DFT-r2SCAN gives orthorhombic Ca₂Cu in Pnma a calculated density of 2.599 g/cm3, an avg. NN distance rNN of 2.828 Å, a lattice constant a of 6.076 Å, a lattice constant b of 4.172 Å, a lattice parameter c of 14.49 Å and a mean bond length at the Cu site for 2-fold coordination of 2.476 Å. DFT-r2SCAN gives Cd_W in monoclinic WB in C2/c (site fraction 1/14) a ΔE_sub of 3.6 eV. DFT-r2SCAN gives Ni_Rh in B2 MnRh (site fraction 1/16) an average DOS within approximately ±0.4 eV of the Fermi level of 0.742 states/eV per atom, a DOS spin polarization near EF of 61.99 %, a total spin moment ms of the cell of 67.41 μ_B and a largest local spin magnetic moment μ_spin of 3.784 μ_B. v2-sregTM gives a (110)-oriented slab of MgScRhPd (approx. thickness 11 Å, Li instead of the outermost Mg) a work function φ of 4.0 eV. BLYP gives the (001) surface of B20 NiSi in P213 (11.2 Å film) an average DOS within approximately ±0.2 eV of the Fermi level of 0.343 states/eV per atom. DFT-PBEsol gives orthorhombic CaAuZn₂Ga in Fmm2 a bulk modulus B0 of 73 GPa. DFT-r2SCAN gives P_N (site 1 of 6) in trigonal YSc₃In₂N₆ in P3m1 (site fraction 1/24) a lattice constant a of 3.304 Å, a lattice parameter c of 16.06 Å, a doped-site bond distance d_avg, averaged over the 6 nearest neighbours of 2.459 Å and a volume change per atom of 2.689 %. DFT-r2SCAN gives orthorhombic In₄Au₈BiSb₃ in Fmm2 an atomic volume of 23 Å^3/atom. DFT-r2SCAN predicts that a neutral Pt-on-Ni antisite (site 2 of 2) in FePtNi2 in I4/mmm (48-atom cell) has an average DOS within approximately ±0.4 eV of the Fermi level of 0.599 states/eV per atom, a DOS spin polarization near EF of -61.12 %, a total spin moment ms of the cell of 61.52 μ_B and a largest local spin magnetic moment μ_spin of 3.359 μ_B. DFT-HSE06 gives neutral Hf_Sc in cubic ScHfMo₄ in F-43m (24-site supercell) an average DOS within approximately ±0.4 eV of the Fermi level of 0.598 states/eV per atom. DFT-r2SCAN predicts that a (001) film of Sc2GaSn3 (about 8 Å thick (on the ordered crystal's own axes), with Al for the outermost Sn) has a work function φ of 3.6 eV. DFT-HSE06 predicts that tetragonal Cd₅S₄Te in I-4m2 has an atomic volume of 27 Å^3/atom. TM predicts that Pb2CdSeTe2 in C2/m has an electron band mass of 0.22 m0. DFT-PBEsol gives a vanadium-for-Ta substitution in rhombohedral TaWMoP₃ in R3 (site fraction 1/4) a ΔE_sub of 0.0 eV. DFT-r2SCAN gives monoclinic Y₄RhNi (001) in C2/c (5.0 Å thick) a calculated energy band gap of 0.0 eV. DFT-PBEsol predicts that orthorhombic AgMnSnSe₄ in Imma has a lattice constant a of 7.509 Å, a lattice constant b of 7.811 Å and a lattice parameter c of 10.92 Å.